DFT results

Crystal	Space group	Case	Method	Remark	ab-plane electron-phonon resistivity at room temperature [uOhm cm]	Phonon resistivity ρ_ph parallel to c at room temperature [uOhm cm]	Electron-phonon coupling parameter	Mean free path l_e of conduction electrons at room temperature [nm]	observed
Sc2SeTe	#187	+1.5% strain applied along the [0001] axis	DFT-r2SCAN	-	57.57	44.39	0.325	4.583	-
Al3Rh2Ti	#123	-	DFT-r2SCAN	-	17.55	19.73	0.225	10.64	-
AuP2Si	#115	-	DFT-r2SCAN	-	41.72	76.89	0.545	4.851	-
C2Nb4SnZn	#187	-	DFT-r2SCAN	-	41.08	70.18	0.645	3.388	-
Ti3WZn2	#123	fixed Ti3WAl2 cell	DFT-r2SCAN	-	30.54	89.96	0.373	4.057	-
AlCaMgZn2	#119	-	DFT-r2SCAN	-	10.99	9.569	0.373	10.53	-
TiW2Nb3C3	R3	-	DFT-r2SCAN	-	26.96	23.25	0.354	7.022	-
MoV2	#164	-	DFT-r2SCAN	-	16.73	19.54	0.569	4.232	-
Ga2NSc6	#225	(001) plane strained biaxially by +0.5%	DFT-r2SCAN	-	76.22	76.12	0.471	2.732	-
LaAu2Zn3	P6/mmm	-	DFT-r2SCAN	-	42.23	23.98	0.979	4.350	-
Cu	-	+2% strain applied along the [001] axis	DFT-PBEsol	-	1.676	1.662	0.121	40.55	unstrained Cu (Fm-3m): resistivity = 1.673 μΩ cm (293 K), electron–phonon coupling constant = 0.13 (tunnelling); unstrained Cu (fcc, Fm-3m): resistivity = 1.7 μΩ cm (298 K)
C2Zr3	#166	fixed Ta3C2 cell	DFT-PBEsol	-	18.29	16.51	0.248	10.39	-
CaLa2Se3	#164	fixed BaLa2Se3 cell	DFT-PBEsol	-	39.03	198.6	0.327	5.630	-
CGe2Sn	#160	(0001) plane strained biaxially by -2%	DFT-PBEsol	doubtful	67.66	114.9	0.176	11.95	-
PScTi	#129	-	DFT-r2SCAN	-	32.70	96.54	0.421	3.422	-
AlMoNSi	#186	-	DFT-r2SCAN	-	45.06	89.67	1.219	1.911	-
Al3Sc2Zn	#194	-	DFT-r2SCAN	-	35.72	25.82	0.441	4.617	-
Pd	Fm-3m	-1.5% biaxial strain in the (111) plane	DFT-r2SCAN	-	8.195	9.214	0.378	8.262	unstrained Pd (Fm-3m): resistivity = 10.8 μΩ cm (293 K); unstrained Pd (fcc, Fm-3m): resistivity = 10.8 μΩ cm (273 K)
Mo2PSi	#99	-	DFT-r2SCAN	-	17.15	16.16	0.358	8.609	-
AgMgSr	#129	fixed SrMgZn cell	DFT-r2SCAN	-	10.76	31.95	0.324	11.03	-
anti-CdI2-type OTi2	-	-	DFT-PBEsol	-	33.19	13.96	0.269	7.139	-
SnTa	#139	fixed VSn cell	DFT-PBEsol	-	54.52	161.4	1.507	1.647	-
Ta2NiAl3	P63/mmc	at 5 GPa	DFT-PBEsol	-	28.98	7.754	0.123	16.32	-
AlC2Hf4Si	#187	fixed Ti4AlSiC2 cell	DFT-r2SCAN	-	13.95	18.99	0.279	10.21	-
trigonal BaSi2	-	-	DFT-PBEsol	-	22.88	41.68	0.420	7.841	-
Ir3Pt	P4/mmm	-	DFT-r2SCAN	-	7.618	9.528	0.428	6.486	-
AlMg2Zn3	#166	-	DFT-r2SCAN	-	10.86	10.54	0.457	10.40	-
TiTa2CN2	P-3m1	-	DFT-r2SCAN	-	35.25	34.77	1.609	1.888	-
La4N3	I4/mmm	-	DFT-r2SCAN	-	33.77	58.50	0.530	4.877	-
NbZn6Zr	#123	-	DFT-r2SCAN	-	26.75	32.37	0.391	6.314	-
C2MoV2	#166	fixed TiV2C2 cell	DFT-PBEsol	-	33.47	24.24	0.962	2.631	-
AlRh4TiZn2	#123	-	DFT-r2SCAN	-	7.029	5.714	0.094	33.66	-